Cd2Mg5S4Se3 [R3m]; GGA-PBEsol; harmonic mean of the directional hole effective masses 0.456 m_0
Pt2Ni3TiAl6 [Amm2]; rev-vdW-DF2; electronic DOS in a window of about ±0.4 eV centered on the Fermi energy 0.469 states/eV per atom
TiCu3Al8 [C222]; TM; electronic DOS in a window of about ±0.4 eV centered on the Fermi energy 0.405 states/eV per atom
TaNb3AsP3 [Cm], -4.5% biaxial strain in the (001) plane, other dimensions held; r²SCAN; electronic DOS in a window of about ±0.2 eV centered on the Fermi energy 0.113 states/eV per atom; strain-induced change in total energy 100.9 meV/atom; mean in-plane normal stress in the tension-positive convention -24.07 GPa